DFT (r2SCAN) gives N on O's site in amorphous Ga-Zn oxide (Ga:Zn = 1:2) (at an O site originally bonded to Ga at 1.92 Å, Zn at 1.96 Å, Zn at 1.99 Å, Zn at 2.09 Å) (remark: a learned potential made the glass; not checked against measurements, and a related check on crystals missed; the RPA puts such levels lower in energy; one site in one model) a (+1/-1) thermodynamic transition level below the conduction band edge of 1.15 eV.